{"formula": "VFeB3", "sg": "Cmcm", "xc": "r2SCAN", "smallest boron–boron separation d_min [Å]": 1.72, "shortest Fe–B bond length [Å]": 2.07, "shortest V–B bond length [Å]": 2.27}
{"formula": "CaRuGa2", "sg": "Cmcm", "xc": "r2SCAN", "shortest Ru–Ga bond length [Å]": 2.53, "shortest Ca–Ru bond length [Å]": 2.98}
{"formula": "BaNi5P3", "sg": "Cmcm", "xc": "r2SCAN", "shortest Ni–P bond length [Å]": 2.22, "shortest Ba–P bond length [Å]": 3.18}
{"formula": "ZrRu3Al2", "sg": "P4/mmm", "xc": "r2SCAN", "shortest Ru–Al bond length [Å]": 2.62, "shortest Zr–Ru bond length [Å]": 2.74}
{"formula": "KLiZn2Br6", "sg": "C2/c", "xc": "r2SCAN+rVV10", "shortest Zn–Br bond length [Å]": 2.38, "shortest Li–Br bond length [Å]": 2.48, "shortest K–Br bond length [Å]": 3.12}
{"formula": "SrCaCu2O4", "sg": "Amm2", "xc": "r2SCAN", "shortest Cu–O bond length [Å]": 1.87, "shortest Ca–O bond length [Å]": 2.38, "shortest Sr–O bond length [Å]": 2.40}
{"formula": "chromium(IV) fluoride", "sg": "P21/c", "xc": "r2SCAN+U+rVV10", "shortest Cr–F bond length [Å]": 1.73}
{"formula": "C20H12CuN2O4", "sg": "C2/c", "xc": "r2SCAN+rVV10", "shortest H–C bond length [Å]": 1.08, "shortest C–O bond length [Å]": 1.24, "shortest N–C bond length [Å]": 1.32, "smallest carbon–carbon separation d_min [Å]": 1.37, "shortest Cu–O bond length [Å]": 1.94}
{"formula": "KAgS2", "sg": "C2/c", "xc": "r2SCAN+rVV10", "smallest sulfur–sulfur separation d_min [Å]": 2.13, "shortest Ag–S bond length [Å]": 2.37, "shortest K–S bond length [Å]": 3.13}
{"formula": "Cs4Cu2BiAs", "sg": "Amm2", "xc": "r2SCAN+rVV10", "shortest Cu–As bond length [Å]": 2.30, "shortest Cu–Bi bond length [Å]": 2.60, "shortest Cs–Cu bond length [Å]": 3.60}
{"formula": "ZrMo", "sg": "P4/nmm", "xc": "r2SCAN", "smallest molybdenum–molybdenum separation d_min [Å]": 2.67, "shortest Zr–Mo bond length [Å]": 2.94}
{"formula": "CuAg5Zn2", "sg": "Amm2", "xc": "r2SCAN", "shortest Ag–Zn bond length [Å]": 2.73, "shortest Cu–Ag bond length [Å]": 2.77, "smallest silver–silver separation d_min [Å]": 2.78}